Computed values

the Σ9 (221)[1-10] symmetric tilt grain boundary in fcc Ir, pulled along its normal at 0 K with the lateral lattice held, 76-site bicrystal 5.4 Å across at its narrowest with boundaries 13 Å apart, 450 eV cutoff by DFT-r2SCAN (remark: not checked against measurements; usually a few % past an instability) → maximum normal stress in a first-principles tensile test 33.0 GPa
wurtzite gallium mononitride, scandium replacing gallium next to boron replacing gallium (ScGa–BGa), lowest-energy configuration for each charge state by DFT-HSE06 (remark: not checked against measurements) → relaxation volume (charge state +1, electron reservoir at the VBM) -0.5 Å3, V$_{rel}$ (q = +1, E$_{F}$ = CBM) 5.6 Å3, slope of defect formation energy vs. (001) biaxial tensile strain, charge state +1, Fermi level at VBM -72 meV/%, minimum ∂E$_{form}$/∂ε over orientations, uniaxial tension along [100] with lateral relaxation, charge state +1, Fermi level at E$_{v}$ -62 meV/%, max. dE_f/dε over orientations (uniaxial stress ∥ [100], tensile ε > 0, q = +1, E$_{F}$ = E$_{VBM}$) 50 meV/%